Simulation summary

compound  case  method  remark  result
bare Ru(0001) surface  reaction RuCp2 → C10H9Ru* + H* (by C-H scission; RuCp2 = bis(cyclopentadienyl)ruthenium) at a full inhibitor layer of butanal (bound by butanal → C4H7O* + ½ H2; 3.8 per nm²), 1.57 nm² cell  rev-vdW-DF2//r2SCAN+rVV10  not checked against measurements; the inhibitors move aside, over an unknown barrier  TS energy relative to separated reactants 1.33 eV; reaction barrier from the adsorbed state 1.94 eV; transition-state destabilization by the inhibitor (positive if raised), inhibited minus uninhibited surface at their respective best sites 3.04 eV; adsorbed-product state energy with respect to the isolated reactants -0.01 eV
gaseous TeBr⁺  triplet, cation of: tellurium monobromide  B2GP-PLYP-D3(BJ)//ωB97X-D3(BJ)  the singlet is spin-contaminated, so the true gap is probably about twice this  electronic energy of the singlet state with respect to the triplet state 0.31 eV
amorphous 1:2:1 indium-gallium-zinc oxide  O atom (bonded to 3 In and 1 Ga; to 2 In and 1 Ga without the defect; 3.41 Å from the defect) at interstitial H (charge +1; as a hydroxyl; nearest metals In at 2.7 Å, Ga at 2.9 Å, In at 2.9 Å, Ga at 3.2 Å and Ga at 3.3 Å)  r2SCAN  not checked against measurements; a learned potential made the glass; includes a lasting rearrangement of the glass; without the cell's charged background, about 0.2 eV higher per unit of positive charge; with the core hole its sign may differ  initial-state O 1s core-level binding energy shift relative to the O average in the defect-free film 0.20 eV; initial-state O 1s core-level binding energy shift relative to the same atom in the defect-free structure -0.19 eV
t-phase ZrO<sub>2</sub> (space group P42/nmc) with 12.5 cation% Ce  clamped to the polar phase's (111) plane at 0% biaxial strain, in its own lowest orientation, one quasi-random Zr28Ce4O64 cell  LDA  not checked against measurements  shortest edge length of the pseudo-cubic unit cell 5.076 Å; b<sub>pc</sub> (a<sub>pc</sub> ≤ b<sub>pc</sub> ≤ c<sub>pc</sub>) 5.084 Å; longest pseudocubic axis 5.161 Å
gas-phase reaction Zr(NMe2)4 + H2S → Zr(NMe2)3(SH) + HNMe2  -  transition-state theory on r2SCAN-D4//PBE0-D3(BJ)  not checked against measurements; the reactants first form a complex; the barrier from the reactants' complex may be much higher  log10 k<sub>eff</sub> (s⁻¹) per molecule at 100 Pa co-reactant pressure and 200 °C 3.4; log10 k<sub>eff</sub> (s⁻¹) per molecule at 100 Pa co-reactant pressure and 300 °C 3.2; log10 k<sub>eff</sub> (s⁻¹) per molecule at 100 Pa co-reactant pressure and 400 °C 3.1
α-AlF3(11-20)  top Al atom (originally bonded to 5 F) carrying 3 Cl (the surface has 3 F fewer), 1.39 nm² cell  r2SCAN+rVV10  a state may be metastable  Bader charge q of the aluminum atom 2.55 e; total ligand charge from Bader analysis -2.41 e; displacement of the Al atom toward the vacuum 0.21 Å; minimum Al-surface bond length 1.77 Å; number of unbroken bonds between the Al atom and the surface 2
clean NiSi(010) (Pnma setting, b the shortest axis)  Si atom (bonded to 2 H and 2 N, and to 2 Ni of the surface) of intact adsorbed SiH2(NMe2)2, coverage 0.89 per nm²  r2SCAN ΔSCF on r2SCAN+rVV10 geometries  its lab check passed, but had no case like this; the thin slab distorts; the surface is metastable, as it has a lower form  silicon 2p3/2 electron binding energy below the Fermi level after calibration against a single experimental peak 101.13 eV; XPS chemical shift of Si 2p3/2 from the substrate component 1.57 eV; initial-state component of the Si 2p3/2 binding energy shift with respect to the substrate line 0.81 eV; Si 2p3/2 final-state shift vs. the substrate line 0.76 eV
corundum (Al<sub>2</sub>O<sub>3</sub>)  sodium substituting for aluminum (NaAl), charge -2, no free-carrier scattering, 1e20 defects/cm³  HSE06 (partly with r2SCAN force constants) + T-matrix and Boltzmann transport  the same calculation in r2SCAN missed its lab check on dopants that give free carriers  average defect scattering rate of 2 THz phonons from mass contrast alone 0.0016 ns⁻¹; average defect scattering rate of 3 THz phonons from mass contrast alone 0.0086 ns⁻¹; average defect scattering rate of 4 THz phonons from mass contrast alone 0.030 ns⁻¹; average defect scattering rate of 6 THz phonons from mass contrast alone 0.22 ns⁻¹; average defect scattering rate of 8 THz phonons from mass contrast alone 1.3 ns⁻¹; average defect scattering rate of 12 THz phonons from mass contrast alone 2.4 ns⁻¹
amorphous InGaZnO<sub>4</sub>  O atom (bonded to 1 In, 1 Ga and 2 Zn; 3.43 Å from the defect) at an O vacancy (charge +2; the missing O was bonded to 1 Ga and 3 Zn; nearest metals Zn at 2.1 Å, Zn at 2.6 Å, Zn at 2.7 Å, Ga at 2.9 Å and In at 3.5 Å)  r2SCAN  not checked against measurements; a learned potential made the glass; without the cell's charged background, about 0.2 eV higher per unit of positive charge; with the core hole its sign may differ  initial-state O 1s core-level binding energy shift relative to the O average in the defect-free film 0.77 eV; initial-state O 1s core-level binding energy shift relative to the same atom in the defect-free structure 0.06 eV
Pt(111) slab, initially bare, with Br surface coverage of 11.2 atoms per square nanometre  reaction HBr(g) → Br(surface) + 1/2 H2(g), 0.80 nm² cell  RPBE//r2SCAN+rVV10  r2SCAN+rVV10 missed its lab check; a rebuilt layer, which a real surface needn't reach; r2SCAN+rVV10's magnetism here may be an artefact  ΔE<sub>r</sub> averaged over coverage from 0 to this value -0.06 eV
dimerized Si(100) slab (2×1 reconstruction, one terminal H per dimer atom)  band of the Mo-Cl stretch of Cl bonded to Mo (mixed with the motion of the slab's own bonds; one mode per cell) at the reacting site after the step Si-H* + MoCl5 → Si-MoCl4* + HCl, 1.2 nm² cell  rev-vdW-DF2  the product may have lower forms; less sure, as it couples to atoms that were held  ω<sub>harm</sub> 301 1/cm
4H-SiC  phosphorus-carbon pair (P<sub>C</sub>–C<sub>i</sub>), 4H polytype, charge +1, on the C site with 4 Si at 1.89 Å  r2SCAN  -  Bader charge of one C atom 2.7 Å from the defect center -2.71 e; Bader charge of one C atom 2.8 Å from the defect center -2.74 e; Bader charge of one C atom 2.9 Å from the defect center -2.75 e; Bader charge of one C atom 3.1 Å from the defect center -2.73 e; Bader charge of one Si atom 3.1 Å from the defect center 2.62 e; Bader charge of one C atom 3.2 Å from the defect center -2.73 e